Computed values

compound & case & theory & remark & result \\
\hline
clean Ru(0001) & reaction Hf(NMe2)4 → Hf(NMe2)3* + NMe2* (Hf(NMe2)4 = tetrakis(dimethylamido)hafnium) at a full inhibitor layer of benzenethiol (bound by PhSH → C6H5S* + ½ H2; 1.9 per nm²), surface cell area 1.57 nm², p = 10 Pa & transition-state theory on r2SCAN+rVV10 & not checked against measurements; an unconfirmed saddle; the inhibitors move aside, over an unknown barrier; with estimated vibrations & log10 of the prefactor of the reaction from the adsorbed state in s⁻¹ (250 °C) 8.6; log10 of the rate constant of the reaction from the adsorbed state in s⁻¹ (250 °C) -7.6 \\
clean W(110) & reaction [C8H18O3P]H* + MoCl5 → [C8H18O3P]MoCl4* + HCl at a full inhibitor layer of octylphosphonic acid (bound by OctPO3H2 → PC8H18O3* + ½ H2; 5.4 per nm²), surface cell area 1.48 nm², p = 10 Pa & transition-state theory on r2SCAN+rVV10 & not checked against measurements; each molecule is taken to wait as the bound ion; from a constrained structure, not a true saddle; the adsorbed precursor is ionized, so this holds only at about one per cell; with estimated vibrations & log10 of the prefactor of the reaction from the adsorbed state in s⁻¹ (400 °C) 11.4; log10 of the rate constant of the reaction from the adsorbed state in s⁻¹ (400 °C) -12.3 \\
bare TiN(100) slab & reaction [C6H5O]* + Ru(tmm)(CO)3 → [C6H5O]Ru(tmm)(CO)2* + CO (Ru(tmm)(CO)3 = tricarbonyl(trimethylenemethane)ruthenium) at a full inhibitor layer of phenol (bound by phenol → C6H5O* + ½ H2; 5.6 per nm²), surface cell area 1.78 nm², p = 10 Pa & transition-state theory on r2SCAN+rVV10 & not checked against measurements; from a constrained structure, not a true saddle; other bonds change too; with estimated vibrations & log10 of the prefactor of the reaction from the adsorbed state in s⁻¹ (250 °C) 11.3; log10 of the rate constant of the reaction from the adsorbed state in s⁻¹ (250 °C) -101.0 \\
amorphous SiO$_{2}$ film surface with an areal OH density of 4.1/nm² & reaction O-[C3H9Si]* + Mo(MeCp)(CO)2(NO) → O-Mo(CO)2(NO)* + [C3H9Si]MeCp (Mo(MeCp)(CO)2(NO) = dicarbonyl(methylcyclopentadienyl)(nitrosyl)molybdenum) at a full inhibitor layer of (dimethylamino)trimethylsilane (bound by SiMe3(NMe2) + H* → SiC3H9* + C2H7N; 2.8 per nm²), less one molecule per cell,, surface cell area 1.45 nm², p = 10 Pa & transition-state theory on r2SCAN+rVV10 & not checked against measurements; a higher saddle may lie on the way; an unconfirmed saddle; one patch of a glass that a learned potential made; the slab has a lower form; with estimated vibrations & log10 of the prefactor of the reaction from the adsorbed state in s⁻¹ (250 °C) 12.8; log10 of the rate constant of the reaction from the adsorbed state in s⁻¹ (250 °C) -21.5 \\
bare Mo(110) & reaction Si(OH)(OtBu)3 → Si(OtBu)3* + OH* (Si(OH)(OtBu)3 = tris(tert-butoxy)(hydroxy)silane) at a full inhibitor layer of aniline (bound by aniline → C6H6N* + ½ H2; 2.6 per nm²), less one molecule per cell,, 1.54 nm² cell, gas at 10 Pa & transition-state theory on r2SCAN+rVV10 & not checked against measurements; from a constrained structure, not a true saddle; with estimated vibrations & log10 of the prefactor of the reaction from the adsorbed state in s⁻¹ (250 °C) 12.2; log10 of the rate constant of the reaction from the adsorbed state in s⁻¹ (250 °C) -3.4 \\
a-MoO$_{3}$ with 4.1 OH/nm² (Mo native oxide model) & reaction C6H11O* + H2 → C6H12O + H* at a full inhibitor layer of 3-hexyne (bound by hexyne + H* → C6H11*; 2.7 per nm²), surface cell area 1.46 nm², p = 10 Pa & transition-state theory on r2SCAN+rVV10 & this method missed its lab check on layers' densities and losses; one patch of a glass that a learned potential made; with estimated vibrations & log10 of the prefactor of the reaction from the adsorbed state in s⁻¹ (250 °C) 12.3; log10 of the rate constant of the reaction from the adsorbed state in s⁻¹ (250 °C) -9.0 \\
amorphous WO3 with 4.1 OH per nm² (a model of tungsten's native oxide) & reaction MoCl5 → MoCl4* + Cl* at a full inhibitor layer of ethanol (bound by EtOH + OH* → C2H5O* + H2O; 3.4 per nm²), 1.46 nm² cell, gas at 10 Pa & transition-state theory on r2SCAN+rVV10 & not checked against measurements; one patch of a glass that a learned potential made; with estimated vibrations & log10 of the prefactor of the reaction from the adsorbed state in s⁻¹ (400 °C) 13.2; log10 of the rate constant of the reaction from the adsorbed state in s⁻¹ (400 °C) 11.3 \\
a-Si$_{3}$N$_{4}$ surface bearing 4.3 NH$_{2}$ groups and 4.3 NH groups per nm² & reaction [C6H5O]* + Ru(EtCp)2 → EtCp* + [C6H5O]Ru(EtCp) (Ru(EtCp)2 = bis(ethylcyclopentadienyl)ruthenium) at a full inhibitor layer of phenol (bound by phenol → C6H5O* + H*; 1.7 per nm²), surface cell area 1.16 nm², p = 10 Pa & transition-state theory on r2SCAN+rVV10 & not checked against measurements; from a constrained structure, not a true saddle; its edge-sharing tetrahedra may be unusually reactive; one patch of a glass that a learned potential made; the slab has a lower form; with estimated vibrations & log10 of the prefactor of the reaction from the adsorbed state in s⁻¹ (250 °C) 12.9; log10 of the rate constant of the reaction from the adsorbed state in s⁻¹ (250 °C) -40.9 \\
hydroxylated m-ZrO$_{2}$(-111) with 4.5 bridging OH/nm² & reaction O-H* + Ru(EtCp)(NC4H4) → O-Ru(NC4H4)* + EtCpH (Ru(EtCp)(NC4H4) = (ethylcyclopentadienyl)(pyrrolyl)ruthenium), surface cell area 1.33 nm², p = 10 Pa & transition-state theory on r2SCAN+rVV10 & this method missed its lab check on sticking probabilities; a higher saddle may lie on the way & log10 of the prefactor of the reaction from the adsorbed state in s⁻¹ (250 °C) 13.3; log10 of the rate constant of the reaction from the adsorbed state in s⁻¹ (250 °C) -5.1 \\
bare amorphous Al2O3 & reaction Ru(tmm)(CO)3 → RuC7H6O3* (in which its C bonds to the surface's O; Ru(tmm)(CO)3 = tricarbonyl(trimethylenemethane)ruthenium), 1.11 nm² cell, gas at 10 Pa & transition-state theory on r2SCAN+rVV10 & this method missed its lab check on sticking probabilities; one patch of a glass that a learned potential made; the adsorbed molecule has a nearly broken bond; with estimated vibrations & log10 of the prefactor of the reaction from the adsorbed state in s⁻¹ (250 °C) 12.6; log10 of the rate constant of the reaction from the adsorbed state in s⁻¹ (250 °C) 5.7 \\
native-oxide model for ruthenium consisting of a disordered RuO$_{2}$ layer on Ru(0001) with 3.8 OH per square nanometre & reaction Ru(tmm)(CO)3 → Ru(tmm)(CO)2* + CO (Ru(tmm)(CO)3 = tricarbonyl(trimethylenemethane)ruthenium) at a full inhibitor layer of butylphosphonic acid (bound by BuPO3H2 + OH* → PC4H10O3* + H2O; 3.8 per nm²), surface cell area 1.57 nm², p = 10 Pa & transition-state theory on r2SCAN+rVV10 & not checked against measurements; from a constrained structure, not a true saddle; one patch of a glass that a learned potential made; with estimated vibrations & log10 of the prefactor of the reaction from the adsorbed state in s⁻¹ (250 °C) 12.8; log10 of the rate constant of the reaction from the adsorbed state in s⁻¹ (250 °C) -25.3 \\
amorphous HfO$_{2}$ film surface with an areal OH density of 6.7/nm² & reaction O-H* + HfCl4 → O-HfCl3* + HCl at a full inhibitor layer of pinacolborane (bound by HBpin + H* → BC6H12O2* + H2; 3.3 per nm²), less one molecule per cell,, surface cell area 1.19 nm², p = 10 Pa & transition-state theory on r2SCAN+rVV10 & not checked against measurements; from a constrained structure, not a true saddle; one patch of a glass that a learned potential made; the rate leaves out the wait in a deeper state, so may be far too fast; the top may be a constrained point on the way into the layer; with estimated vibrations & log10 of the prefactor of the reaction from the adsorbed state in s⁻¹ (250 °C) 12.5; log10 of the rate constant of the reaction from the adsorbed state in s⁻¹ (250 °C) 12.7; log10 of the reverse rate constant in s⁻¹ (250 °C) 7.8; log10 of the reaction probability per collision (250 °C) -0.1 \\